compound, system, method, remark, result
the aqueous cleavage of the W-O bond of WO2(OH)-OWO2OH (a cluster model of WO3) by H2O2 (keeping its O-O bond), "3 further explicit waters, etchant at 1 mol/L, a path on which the metal first binds the new group", ωB97M-V/C-PCM//B3LYP-D4, "this method missed its lab check; the change with temperature is unreliable; a lower path may exist; the metal has fewer neighbors than in many solids, so may react far more easily than its film; the metal may hold too few waters; ωB97M-V's barriers on metals are below measured ones; forms with a further bridge, which can be much lower, were left out", log10 of the Eyring rate constant per bond (s⁻¹) at 80 °C and 1 M etchant 1.0
aqueous cleavage of the In-N bond of In(OH)2(H2O)-NHIn(OH)2(H2O) (a cluster model of InN) by H2O2 (keeping its O-O bond), "3 extra explicit H2O, [etchant] = 1 M, incoming ligand coordinates to the metal first", r²SCAN-D4/SMD//B3LYP-D4, "this method missed its lab check; the change with temperature is unreliable; the metal has fewer neighbors than in many solids, so may react far more easily than its film; the metal may hold too few waters; ωB97M-V's barriers on metals are below measured ones; forms with a further bridge, which can be much lower, were left out", log10 of the Eyring rate constant per bond (s⁻¹) at 80 °C and 1 M etchant 3.3
cleavage of the Si–Si bond in the Si cluster model SiH(SiH3)(OH)-SiH3 by aqueous HF2⁻, "plus 3 explicit H2O, etchant conc. 1 M, proceeding associatively", PBE0-D3(BJ)/SMD//B3LYP-D4, this method missed its lab check; the change with temperature is unreliable, log10 of the Eyring rate constant per bond (s⁻¹) at 80 °C and 1 M etchant 1.6
the aqueous cleavage of the Si-O bond of Si(OH)F2-OSiH3 (a cluster model of SiO2) by F⁻, "no further explicit waters, etchant at 1 mol/L, associative path", r²SCAN-D4/SMD//B3LYP-D4, "this method missed its lab check; the change with temperature is unreliable; with so few waters the separated reactants lie too high, so the etchant seems too reactive", log10 of the Eyring rate constant per bond (s⁻¹) at 80 °C and 1 M etchant 0.2
H3O⁺-mediated Si–N hydrolysis in the SiN_x cluster model Si(OH)2F-NHSiH3 in aqueous acid, "plus 3 explicit H2O, etchant conc. 1 M, proceeding associatively", ωB97M-V/C-PCM//B3LYP-D4, this method missed its lab check; the change with temperature is unreliable; ωB97M-V's Si-N barriers are far below those from measured etch rates, log10 of the Eyring rate constant per bond (s⁻¹) at 80 °C and 1 M etchant 5.7; log10 of the Eyring rate constant per bond (s⁻¹) at 160 °C and 1 M etchant 5.2
aqueous cleavage of the Si-F bond of Si(OSiH3)(OH)2-F (a cluster model of fluorinated SiO2) by water, "+3 explicit H2O, pure H2O, associative", LC-ωPBE-D3(BJ)/SMD//B3LYP-D4, this method missed its lab check; the change with temperature is unreliable, lg(k/s⁻¹) per bond from Eyring theory in pure H2O at 80 °C 0.5; lg(k/s⁻¹) per bond from Eyring theory in pure H2O at 160 °C 1.1
Si–H bond scission by HF(aq) in the Si(SiH3)F2–H cluster model of Si, "plus 3 explicit H2O, etchant conc. 1 M, proceeding associatively", PBE0-D3(BJ)/SMD//B3LYP-D4, this method missed its lab check; the change with temperature is unreliable, log10 of the Eyring rate constant per bond (s⁻¹) at 80 °C and 1 M etchant 4.8
water attack on the SiN_x model cluster Si(OH)3-NH2 in the aqueous phase with rupture of the Si–N bond, "+2 explicit H2O, pure H2O, associative", PBE0-D3(BJ)/SMD//B3LYP-D4, this method missed its lab check; the change with temperature is unreliable; ωB97M-V's Si-N barriers are far below those from measured etch rates, lg(k/s⁻¹) per bond from Eyring theory in pure H2O at 80 °C 4.0; lg(k/s⁻¹) per bond from Eyring theory in pure H2O at 160 °C 3.9